Simulation summary

crystal & space group & theory & average of the 4 shortest interatomic distances from the In site [Å] \\
\hline
In3As2Sb & Pm & DFT-PBE & 2.746 \\
ScIn2BN4 & Cm & DFT-PBEsol & 2.146 \\
InCuSi2O6 & C2/c & DFT-PBEsol & 2.056 \\
ordered ScIn0.5Al0.5O3 & Cm & DFT-PBEsol & 2.097 \\